Computed values

## gaseous MoOCl(OMe), name: chloro(methoxo)oxomolybdenum
ωB97M-V//ωB97X-D3(BJ) results
energy of the relaxed cation relative to the cation at the neutral geometry: -0.45 eV
anion relaxation energy (E_relaxed − E_neutral geometry): -0.13 eV

## gaseous IrO4, name: iridium tetroxide
ωB97M-V//ωB97X-D3(BJ) results
energy of the relaxed cation relative to the cation at the neutral geometry: -0.27 eV
anion relaxation energy (E_relaxed − E_neutral geometry): -0.24 eV

## gaseous AlMe2(OEt), name: ethoxodimethylaluminium
ωB97M-V//ωB97X-D3(BJ) results
energy of the relaxed cation relative to the cation at the neutral geometry: -0.68 eV

## gaseous Ga(PH3), name: (phosphine)gallium
ωB97M-V//ωB97X-D3(BJ) results
energy of the relaxed cation relative to the cation at the neutral geometry: -0.16 eV
anion relaxation energy (E_relaxed − E_neutral geometry): -0.09 eV

## gaseous BH3(SMe2), name: (dimethyl sulfide)trihydridoboron
ωB97M-V//ωB97X-D3(BJ) results
energy of the relaxed cation relative to the cation at the neutral geometry: -0.96 eV

## gaseous VO2(OH), name: hydroxodioxovanadium
ωB97M-V//ωB97X-D3(BJ) results
energy of the relaxed cation relative to the cation at the neutral geometry: -0.59 eV
anion relaxation energy (E_relaxed − E_neutral geometry): -0.33 eV

## gaseous SiMe3(NHSiMe3), name: hexamethyldisilazane (HMDS)
ωB97M-V//ωB97X-D3(BJ) results
energy of the relaxed cation relative to the cation at the neutral geometry: -0.46 eV

## gaseous Se(NH2)(NEtMe), name: amido(ethylmethylamido)selenium
ωB97M-V//ωB97X-D3(BJ) results
remark: the ion is at best metastable
energy of the relaxed cation relative to the cation at the neutral geometry: -1.17 eV

## gaseous InHBr2, name: dibromohydridoindium
ωB97M-V//ωB97X-D3(BJ) results
energy of the relaxed cation relative to the cation at the neutral geometry: -0.76 eV
anion relaxation energy (E_relaxed − E_neutral geometry): -1.28 eV

## gaseous H2NCH2CH2NH2, name: ethylenediamine
ωB97M-V//ωB97X-D3(BJ) results
energy of the relaxed cation relative to the cation at the neutral geometry: -1.06 eV

## gaseous YBr2, name: yttrium dibromide
ωB97M-V//ωB97X-D3(BJ) results
energy of the relaxed cation relative to the cation at the neutral geometry: -0.10 eV
anion relaxation energy (E_relaxed − E_neutral geometry): -0.20 eV

## gaseous PH2, name: phosphorus dihydride
ωB97M-V//ωB97X-D3(BJ) results
energy of the relaxed cation relative to the cation at the neutral geometry: 0.00 eV
anion relaxation energy (E_relaxed − E_neutral geometry): 0.00 eV

## gaseous Ir(CO)(NO), name: carbonyl(nitrosyl)iridium
ωB97M-V//ωB97X-D3(BJ) results
energy of the relaxed cation relative to the cation at the neutral geometry: -0.28 eV

## gaseous Si(NC4H8), name: (pyrrolidino)silicon
ωB97M-V//ωB97X-D3(BJ) results
energy of the relaxed cation relative to the cation at the neutral geometry: -0.11 eV

## gaseous Al(vinyl), name: vinylaluminium
ωB97M-V//ωB97X-D3(BJ) results
energy of the relaxed cation relative to the cation at the neutral geometry: -0.12 eV

## gaseous ScCl3(NH3), name: amminetrichloroscandium
ωB97M-V//ωB97X-D3(BJ) results
energy of the relaxed cation relative to the cation at the neutral geometry: -0.81 eV
anion relaxation energy (E_relaxed − E_neutral geometry): -0.51 eV